We ran r2SCAN with semicore states on a Zn atom (bonded to 4 O at 1.93 to 2.03 Å) in non-crystalline InGaZnO4 formed by cooling at 3 kelvin per picosecond (quenched, defect-free, sample ID 2) (remark: such values missed their lab check; a learned potential made the glass) and found that its quadrupole coupling C_Q of ⁶⁷Zn is 15.1 MHz.